Simulation summary

- AuCuSn8 (C222, orthorhombic), (010)-oriented surface, d_slab = 5.8 Å: r2SCAN (remark: doubtful: it includes the strain energy of another functional's geometry) surface energy per unit area 0.3 J/m2
- Li2AgCd (F-43m, cubic), (110)-oriented surface, d_slab = 11.4 Å: r²SCAN+D3(BJ) (remark: doubtful: it includes the strain energy of another functional's geometry) surface energy per unit area 1.0 J/m2
- La3Sc (P63/mmc, hexagonal), (0001)-oriented surface, d_slab = 5.7 Å: PET-OMat-S (machine-learned potential) surface energy per unit area 0.6 J/m2
- TiVSi4 (F222, orthorhombic), (110)-oriented surface, d_slab = 8.1 Å: r2SCAN (remark: doubtful: it includes the strain energy of another functional's geometry) surface energy per unit area 2.4 J/m2